Simulation summary

Formula, Symmetry, Functional, States at the Fermi level per eV per atom of its element (La 5d), States at the Fermi level per eV per atom of its element (La 4f), States at the Fermi level per eV per atom of its element (Nb 4d), States at the Fermi level per eV per atom of its element (Sn 5s), States at the Fermi level per eV per atom of its element (Sn 5p)
LaNb6Sn6, P6/mmm, DFT-r2SCAN, 0.13, 0.037, 0.41, 0.010, 0.082